compound, space group, system, method, remark, substitution energy E_sub [eV]
monoclinic AlZnCu4, "C2/m, monoclinic", "Ga_{Zn}, 1 out of 6", PET-OMat-S (machine-learned potential), -, -0.02
cubic AlRuCrHf, "F-43m, cubic", "Ti_{Cr}, 1 out of 8", GAM, -, 0.59
tetragonal ZnAg2SiTe4, "I-42m, tetragonal", "Sb_{Si}, 1 out of 5", GGA-PBEsol, -, 0.58
RbMo3S3, P6_3/m, "K substitutional on Rb, substitution level 1/4", r2SCAN+SOC, -, 0.11
Mg6IrZn, I4/mmm, "Cu substituting for Zn, 1 in 9", SevenNet-l3i5 (machine-learned potential), -, -0.19
orthorhombic BiNbTi6, "Amm2, orthorhombic", "Ag_{Bi}, 1 out of 4", HSE, doubtful: it includes the strain energy of another functional's geometry, 1.30
monoclinic Al2Ga5P4Sb3, "Cm, monoclinic", "S_{Sb} (site 2 of 3), 1 out of 9", mBEEF, doubtful: it includes the strain energy of another functional's geometry, -0.33
orthorhombic In2CuPd5, "Pbam, orthorhombic", "Pt_{Cu}, 1 out of 4", PET-OMat-S (machine-learned potential), -, 0.01
triclinic Bi3PtBa, "P1, triclinic", "La_{Ba}, 1 out of 6", HSE, -, -0.01
orthorhombic Pt2Nb, "Immm, orthorhombic", "In_{Pt}, 1 out of 18", optPBE-vdW, doubtful: it includes the strain energy of another functional's geometry, 1.08
α-IrLi2O3, -, "Rh_{Ir}, 1 out of 6", HSE, doubtful: it includes the strain energy of another functional's geometry, -0.22
trigonal InTiHfN, "P-3m1, trigonal", "Nb_{Ti}, 1 out of 8", r²SCAN, -, 0.92
rhombohedral Rh4Ir, "R-3m, rhombohedral", "Pd_{Rh} (next to 3 Ir and 9 Rh), 1 out of 28", GGA-PBEsol, -, 0.34
tetragonal AlNi4PdP, "P4/mmm, tetragonal", "Ga_{Al}, 1 out of 4", rVV10, doubtful: it includes the strain energy of another functional's geometry, 0.73
hexagonal Nb3S4, "P6_3/m, hexagonal", "La_{Nb}, 1 out of 12", r²SCAN, -, -0.64
tetragonal SnS2, "I4_1/amd, tetragonal", "Ca_{Sn}, 1 out of 8", PET-OMat-S (machine-learned potential), -, -0.67